DFT results

SrLu₂O₄ (Pnma, no. 62) / DFT-r2SCAN / ω_max: 624 cm^-1 / maximum longitudinal phonon frequency at the Gamma point: 624 cm^-1 / mean vibrational frequency: 284 cm^-1 / Debye temperature ΘD based on the mean phonon frequency ⟨ω⟩: 545 K / largest gap in the vibrational density of states (VDOS): 21 cm^-1 / zero-point energy (ZPE): 52.9 meV/atom
SrP₂ (P2₁/c, no. 14) / DFT-r2SCAN / ω_max: 429 cm^-1 / mean vibrational frequency: 201 cm^-1 / Debye temperature ΘD based on the mean phonon frequency ⟨ω⟩: 386 K / largest gap in the vibrational density of states (VDOS): 123 cm^-1 / zero-point energy (ZPE): 37.4 meV/atom / specific heat capacity at constant volume cV (T = 298 K): 0.453 J/g·K
K₃Ta₃Si₂O₁₃ (P6̄2m, no. 189) / DFT-r2SCAN / ω_max: 1114 cm^-1 / maximum longitudinal phonon frequency at the Gamma point: 1114 cm^-1 / mean vibrational frequency: 386 cm^-1 / Debye temperature ΘD based on the mean phonon frequency ⟨ω⟩: 740 K / largest gap in the vibrational density of states (VDOS): 49 cm^-1 / zero-point energy (ZPE): 71.8 meV/atom
BiNF₃ (C2/c, no. 15) / r2SCAN+rVV10 / ω_max: 2411 cm^-1 / mean vibrational frequency: 276 cm^-1 / Debye temperature ΘD based on the mean phonon frequency ⟨ω⟩: 530 K / largest gap in the vibrational density of states (VDOS): 1879 cm^-1 / zero-point energy (ZPE): 51.3 meV/atom / specific heat capacity at constant volume cV (T = 298 K): 0.388 J/g·K